First-principles data

Crystal, System, Functional, Remark, Zero-point energy change upon adsorption prior to reaction [eV]
Si(100)-(2×1):F with one F on each dimer atom, "etch step (*Si)2(*SiF)Si• + PF5(g) → (*Si)2(*SiF)SiF + PF4(g) (the dangling bond taking F from PF5), 1.18 nm² surface cell", r2SCAN+rVV10, the path was followed in a higher electronic state, 0.02